Simulation summary

compound & symmetry & case & functional & remark & result & measured \\
\hline
Sc3Ta2NbC6 & C2/m & (010) surface, 14.3 Å film & r²SCAN & - & mean nearest-neighbour distance 2.177 Å; film thickness t from the outermost nuclear positions 12.76 Å; shortest interatomic contact 2.041 Å & - \\
BaTiNiAs2 & - & (100) film, ~12 Å thick & HISS & doubtful & CBM depth below vacuum 3.22 eV & - \\
Hf2MoN3 & P-6m2, No. 187 & - & LDA & - & density of states N(E) averaged over approximately EF ± 0.4 eV 0.543 states/eV per atom & - \\
V3Ni4Si4 & Immm, No. 71 & - & SCAN+rVV10 & - & density of states N(E) averaged over approximately EF ± 0.4 eV 0.766 states/eV per atom & - \\
Sr2BaCd3Pb2Te8 & C2/m, No. 12 & - & GGA-PBEsol & - & volume 32.9 A^3/atom & - \\
α-arsenic triselenide & - & - & r2SCAN+D3(BJ) & - & calculated largest eigenvalue gap in the neighborhood of the Fermi level 1.546 eV; calculated HOMO-LUMO gap 1.546 eV & optical gap = 2.1 eV (crystalline, absorption energy) \\
PbCd4Te5 & Imm2, No. 44 & (1 0 0) slab, film thickness 6.9 Å & HSE12 & - & CBM depth below vacuum 3.42 eV & - \\
W2B (ditungsten boride) & I4/mcm, No. 140 & Ni at the W position (Ni_W), site fraction 1/16 & MACE-MPA-0 (machine-learned potential) & - & substitution energy 0.47 eV & - \\
Fe2Al & - & (0001) film, about 10 Å thick ({111} on the underlying cubic axes), with Cr for the outermost Fe & HSE & - & calculated bandgap energy 0.00 eV & - \\
BiIn3Sb2Te9 & P1, No. 1 & neutral vacancy on the Te sublattice (V_Te) (site 3 of 9), 30-site supercell, all Δμ = 0 relative to the elemental phases & LDA & doubtful: it includes the strain energy of another functional's geometry & E_form 1.51 eV & - \\
Sr2Sn2Se3S & Cm, No. 8 & - & HSE & - & average nearest-neighbor distance around S (CN = 6) 3.067 Å; average nearest-neighbor distance around Se (CN = 6) 3.089 Å & - \\
SnGeTe2S2 & C2, No. 5 & - & r²SCAN & - & calculated bandgap energy 1.10 eV & - \\